| Crystal | Space group | Method | Remark | Energy of mixing from Cs2ThI6 and Cs2ThBr6 in the Fm-3m structure [meV/atom] |
|---|---|---|---|---|
| ThCs2I4Br2 | I4/mmm, no. 139 | hybrid DFT (HSE06) | doubtful: the cell and its end members may not have kept one structure | 0.903 |